First-principles data

| crystal | space group | case | theory | remark | result |
|---|---|---|---|---|---|
| OH-terminated α-cristobalite SiO<sub>2</sub>(101) with 4.9 single Si-OH groups per nm² | - | gain peak (mostly the O-H stretch of OH bonded to Si) in the infrared difference spectrum (after less before, reacting groups only, field normal to the surface, 20 cm-1 line width) of the step O-SiMe3* + MoO2Cl2 → O-MoO2Cl* + SiMe3Cl (earlier: SiMe3(NMe2) binds at O-H and loses NMe2 as HNMe2), 1.6 nm² per periodic cell | r²SCAN+rVV10 | such values missed their lab check in r2SCAN+rVV10; the product may have lower forms | ν̃_harm 3835 cm⁻¹ |
| TaSi2 | P6222 | Ca on Ta's site, rich limits set by the pure elements or spontaneous vacancies, ignoring other compounds | optB86b-vdW on r²SCAN geometries | not checked against measurements | Ca impurity formation energy in the Ta-rich limit, referenced to bulk Ca 2.38 eV; Ca impurity formation energy in the Si-rich limit, referenced to bulk Ca 1.02 eV |
| T-phase (P42/nmc) Hf<sub>0.5</sub>Zr<sub>0.5</sub>O<sub>2</sub> (101) film with 8 layers of metal ions and vacuum on both sides | - | orientation referred to a 3.6 Å × 3.6 Å × 5.2 Å cell, cation planes alternately Hf and Zr, 4 surface O per 45 Å² on each face replaced with 2 F apiece | r²SCAN+rVV10 | not checked against measurements; it may have no barrier to the lower form; only metastable | deviation of the cation interplanar spacing d_7,8 from its bulk value (planes indexed from the higher-vacuum-level surface) 4.8 % |
| alpha-Al2O3 | R-3c | C on O's site next to interstitial H, net spin 0 μB at charge +3 and 1 μB at charge +2, in a metastable form at charge +2 | DD-r²SCAN | it has rearranged away from the named sites; one charge is never the lowest (negative U); the carrier changes its orbital on the way; one vibration describes it poorly; from an extrapolated curve; such barriers missed their lab check, and real ones can be far lower | electron capture barrier E<sub>b</sub> (classical, CCD, initial charge state q = +3) 0.34 eV |
| zinc-blende GaAs | F-43m | O on As's site next to Sn on Ga's site, charge 0, atom: O with 3 Ga at 2.00 Å, part of the defect | r²SCAN ΔSCF | such values missed their lab check; one k-point can split like atoms by about 0.3 eV | O 1s binding energy minus that of oxygen substituting for arsenic in charge state +1 -0.57 eV; O 1s BE shift due to initial-state effects, relative to the O-on-As defect at q = +1 -0.59 eV; final-state contribution to the O 1s core-level shift relative to O on the As site in charge state +1 0.02 eV |
| aqueous [Zr(C2O4)(OH)(H2O)4]⁺ | - | pentagonal bipyramidal, singlet, ligand bound by 2 carboxyl O; ligand, in any protonation state: oxalate | B3LYP-D4/C-PCM with no outer waters | - | r(Zr–O_carboxyl) 2.149 angstrom; Zr–OH bond length 1.914 angstrom; shortest Zr–O(water) distance 2.257 angstrom; longest Zr–O(H2O) bond 2.304 angstrom |
| aqueous conversion of [WO2(H3SiO4)2(OH)]⁻ (distorted trigonal bipyramidal, singlet, ligand bound by 2 O, protonated at O ×6) to [WO2(H2SiO4)(H3SiO4)(H2O)]⁻ (octahedral, singlet, ligand bound by 3 O, protonated at O ×5) | - | balanced by liquid water; ligand, in any protonation state: silicate | PBE0-D3(BJ)/SMD//B3LYP-D4 with no outer waters | not checked against measurements | standard Gibbs energy change (ΔG°, 25 °C) 15.5 kJ/mol |
| NH<sub>3</sub>(ads) → NH<sub>2</sub>(ads) + H(ads) on Me-amd-precovered (2.5 nm⁻²) Rh(111) | - | 1.57 nm² cell, Me-amd: N,N'-dimethylacetamidinate | optB88-vdW//rev-vdW-DF2 | not checked against measurements | energy of reaction with all species adsorbed separately 0.05 eV |
| Mn at the Cu(111)/Ta-terminated rock-salt TaN(111) coincidence interface | - | substitutional on Cu (1.2 Å from the interface plane, one solute per 0.72 nm²), 13:9 commensurate cells, misorientation 13.9°, TaN strains -2.3% and -2.3% | r2SCAN | not checked against measurements; an idealized interface, with no sites tried inside the TaN; the partner has distorted | E<sub>seg</sub> relative to a substitutional site in bulk Cu (negative if bound) -0.08 eV |
| an O vacancy near the interface of amorphous La2O3 on amorphous SiO2 | - | 1.8 Å into the amorphous La2O3 from interface 1, at a site bonded to 4 La | HSE06 | one site in one model; a metastable level; the glass itself may hold the carrier; a nearby site is lower; a lower state of another sort isn't counted; this method missed its lab check; includes rebonding | energy of the vertical +1 → 0 charge transition level measured from the valence band edge of amorphous La<sub>2</sub>O<sub>3</sub> 4.89 eV; relaxation energy after the vertical transition from charge +1 to 0 0.71 eV; energy of the vertical 0 → +1 charge transition level measured from the valence band edge of amorphous La<sub>2</sub>O<sub>3</sub> 3.30 eV; relaxation energy after the vertical transition from charge 0 to +1 0.88 eV; mass-weighted distortion ΔQ (+1/0) 7.0 amu^½ Å |
| hydroxylated m-HfO<sub>2</sub>(-111) slab with 2.3 singly coordinated and 2.3 bridge-bonded OH groups per nm² of surface | - | C atom (in C8H18HfO2; bonded to O and 3 C; one of 2 alike) of the adsorbed product of the step O-H* + O-Hf(OtBu)3* → (O)2Hf(OtBu)2* + tBuOH (earlier: Hf(OtBu)4 binds at O-H and loses OtBu as tBuOH), adsorbate coverage of 0.76 per nm² | r²SCAN ΔSCF on r²SCAN+rVV10 geometries | not checked against measurements; the product may have lower forms | core-level C 1s binding-energy shift (relative to C bonded to O and 3 C in gaseous Hf(OtBu)4) -0.41 eV; initial-state part of the C 1s shift (relative to C bonded to O and 3 C in gaseous Hf(OtBu)4) 0.56 eV; final-state (screening) part of the C 1s shift (relative to C bonded to O and 3 C in gaseous Hf(OtBu)4) -0.97 eV |
| short-circuited TiN(111)/Pca2_1-Hf<sub>0.5</sub>Zr<sub>0.5</sub>O<sub>2</sub>(001)/TiN(111) heterostructure with each electrode terminated by its Ti plane | - | 8 cation planes thick, ordered alloy, rock-salt TiN strained to fit the film, abrupt single-domain model, polarization counted from cubic fluorite, with 1 O removed for each outermost cation at its top interface, polarized toward the top interface | LDA on r²SCAN+rVV10 geometries | not checked against measurements; a band edge is near the Fermi level in r2SCAN+rVV10, so carriers may spill into the film | E<sub>⊥</sub> in the film (normal to the film plane, negative if opposing P) -3.0 MV/cm |
| amorphous Ga-Zn mixed oxide with a molar Ga-to-Zn ratio of 1:2 | - | O atom (bonded to 1 Ga and 2 Zn; 3.03 Å from the defect) at an O vacancy holding two H (charge 0; as two H on metals; the missing O was bonded to 1 Ga and 3 Zn; nearest metals Zn at 2.0 Å, Ga at 2.2 Å, Zn at 2.3 Å, Zn at 2.3 Å and Ga at 3.3 Å) | HSE06 on r²SCAN geometries | such values missed their lab check; a learned potential made the glass | ¹⁷O quadrupolar coupling constant C_Q 5.78 MHz |
| a-In–Ga–Zn–O with cation ratio In:Ga:Zn = 1:3:6 | - | Ga atom (bonded to 4 O; 3.33 Å from the defect) at interstitial H (charge -1; as H on metal; nearest metals Zn at 1.6 Å, Zn at 1.7 Å, Zn at 2.8 Å, Zn at 2.8 Å and Ga at 2.9 Å) | r2SCAN | such values missed their lab check; a learned potential made the glass; usually not the lowest form at this charge; includes a lasting rearrangement of the glass | ⁷¹Ga quadrupolar coupling constant C_Q 18.6 MHz; electric field gradient asymmetry parameter 0.48 |
| polar Pca2₁ phase of Hf<sub>0.5</sub>Zr<sub>0.5</sub>O<sub>2</sub> with 6.25 cat.% Mg and compensating vacancies on 3.12% of O sites | - | ε = -2% (biaxial), (001) film, Hf<sub>15</sub>Zr<sub>15</sub>Mg<sub>2</sub>O<sub>62</sub> SQS supercell, uniform P reversal along the tetragonal-mediated path | r²SCAN+rVV10 | - | volume per cation site at the transition state 32.47 Å³; calculated E<sub>gap</sub> (at the transition state) 4.44 eV |
| solid Ce(C13H28N3)3 (C13H28N3 has SMILES CC(C)N=C([N-]C(C)C)N(C(C)C)C(C)C) | - | molecular crystal, space group P21/c, 4 formula units per primitive cell | r²SCAN+rVV10//rev-vdW-DF2 | the same calculation in rev-vdW-DF2 missed its lab check on differences between like compounds | vibrationless sublimation energy Δ<sub>sub</sub>E at 0 K 191.4 kJ/mol; enthalpy of sublimation at 298 K, estimated as the static sublimation energy minus 2RT 186.4 kJ/mol |